Simulation summary

amorphous InGaZnO4 of low density (5.24 g/cm³), O atom (bonded to 1 In, 1 Ga and 2 Zn at 1.91 to 2.27 Å), defect-free, quenched sample 6 by r²SCAN with semicore states (remark: such values missed their lab check; a learned potential made the glass) => quadrupole coupling C_Q of ¹⁷O -3.76 MHz
amorphous In-Ga-Zn oxide (In:Ga:Zn = 2:1:1), O atom (bonded to 2 In, 1 Ga and 1 Zn; 2.93 Å from the defect) at an O vacancy holding two H (charge +2; as one H on metal and a hydroxyl; the missing O was bonded to 4 In; nearest metals In at 2.0 Å, In at 2.3 Å, In at 2.4 Å, In at 2.7 Å and In at 3.6 Å) by r²SCAN (remark: such values missed their lab check; a learned potential made the glass) => quadrupole coupling C_Q of ¹⁷O -2.46 MHz, field-gradient asymmetry η 0.86
amorphous 1:1:2 indium-gallium-zinc oxide, O atom (bonded to 2 Ga and 1 Zn; 2.88 Å from the defect) at interstitial H (charge -1; as a hydroxyl; nearest metals Zn at 2.4 Å, Zn at 2.5 Å, Zn at 2.6 Å, In at 2.8 Å and Zn at 3.1 Å) by HSE06 on r²SCAN geometries (remark: such values missed their lab check; a learned potential made the glass; it may ionize in a larger cell; metals trap two of the electrons, and in HSE06 such forms are almost never as stable as charge +1) => quadrupole coupling C_Q of ¹⁷O 4.71 MHz
amorphous 5:1:3 indium-gallium-zinc oxide, O atom (bonded to 3 In; 3.97 Å from the defect) at interstitial H (charge +1; as a hydroxyl; nearest metals Zn at 2.4 Å, In at 2.6 Å, Ga at 2.6 Å, In at 2.8 Å and In at 3.1 Å) by LAK on r²SCAN geometries (remark: such values missed their lab check; a learned potential made the glass) => quadrupole coupling C_Q of ¹⁷O 4.45 MHz
amorphous 4:2:3 indium-gallium-zinc oxide, O atom (bonded to 1 In, 1 Ga and 1 Zn; to 2 In, 1 Ga and 1 Zn without the defect; 2.60 Å from the defect) at an O vacancy (charge +2; the missing O was bonded to 1 In, 1 Ga and 1 Zn; nearest metals Zn at 2.2 Å, In at 2.2 Å, Ga at 2.3 Å, Zn at 3.3 Å and In at 3.4 Å) by r²SCAN (remark: such values missed their lab check; a learned potential made the glass) => quadrupole coupling C_Q of ¹⁷O 4.85 MHz, field-gradient asymmetry η 0.52
amorphous indium gallium oxide with an atomic In:Ga ratio of 1:2, O atom (bonded to 2 In and 2 Ga; 2.22 Å from the defect) at an O vacancy (charge +2; the missing O was bonded to 2 In and 1 Ga; nearest metals Ga at 2.1 Å, In at 2.4 Å, In at 2.7 Å, Ga at 3.0 Å and Ga at 3.4 Å) by r²SCAN (remark: such values missed their lab check; a learned potential made the glass) => quadrupole coupling C_Q of ¹⁷O 2.10 MHz, field-gradient asymmetry η 0.84
amorphous 5:1:6 indium-gallium-zinc oxide, O atom (bonded to 2 In and 1 Zn; 3.75 Å from the defect) at interstitial H (charge -1; as H on metal; nearest metals In at 1.9 Å, In at 2.0 Å, In at 2.2 Å, Zn at 2.9 Å and In at 3.5 Å) by LAK on r²SCAN geometries (remark: such values missed their lab check; a learned potential made the glass; usually not the lowest form at this charge; includes a lasting rearrangement of the glass) => quadrupole coupling C_Q of ¹⁷O 2.47 MHz
amorphous 3:1:1 indium-gallium-zinc oxide, O atom (bonded to 2 In and 1 Ga; 3.39 Å from the defect) at interstitial H (charge -1; as a hydroxyl; nearest metals In at 2.7 Å, In at 2.7 Å, In at 2.9 Å, In at 3.0 Å and Ga at 3.0 Å) by HSE06 on r²SCAN geometries (remark: such values missed their lab check; a learned potential made the glass; metals trap two of the electrons, and in HSE06 such forms are almost never as stable as charge +1) => quadrupole coupling C_Q of ¹⁷O 4.46 MHz
amorphous 1:3:2 indium-gallium-zinc oxide, O atom (bonded to 2 In, 1 Ga and 1 Zn; 3.38 Å from the defect) at interstitial H (charge +1; as a hydroxyl; nearest metals Zn at 2.4 Å, In at 2.4 Å, Zn at 2.5 Å, Zn at 2.7 Å and Zn at 2.7 Å) by r²SCAN (remark: such values missed their lab check; a learned potential made the glass) => quadrupole coupling C_Q of ¹⁷O -2.56 MHz, field-gradient asymmetry η 0.84
amorphous indium gallium oxide with an atomic In:Ga ratio of 3:1, O atom (bonded to 3 In and 1 Ga; 2.82 Å from the defect) at interstitial H (charge -1; as a hydroxyl; nearest metals In at 2.5 Å, In at 2.5 Å, In at 2.8 Å, In at 3.0 Å and In at 3.1 Å) by LAK on r²SCAN geometries (remark: such values missed their lab check; a learned potential made the glass; it may ionize in a larger cell; metals trap two of the electrons, and in HSE06 such forms are almost never as stable as charge +1; includes a lasting rearrangement of the glass) => quadrupole coupling C_Q of ¹⁷O -2.60 MHz
amorphous In-Ga-Zn oxide (In:Ga:Zn = 2:1:2), O atom (bonded to 2 In, 1 Ga and 1 Zn; 3.55 Å from the defect) at interstitial H (charge +1; as a hydroxyl; nearest metals Ga at 2.3 Å, Ga at 2.3 Å, Zn at 2.7 Å, In at 2.8 Å and Zn at 3.0 Å) by LAK on r²SCAN geometries (remark: such values missed their lab check; a learned potential made the glass) => quadrupole coupling C_Q of ¹⁷O 2.71 MHz
amorphous indium gallium oxide with an atomic In:Ga ratio of 1:1, O atom (bonded to 2 In and 1 Ga at 1.92 to 2.24 Å), quenched, defect-free, sample ID 1 by LAK on r²SCAN geometries (remark: such values missed their lab check; a learned potential made the glass) => quadrupole coupling C_Q of ¹⁷O 3.50 MHz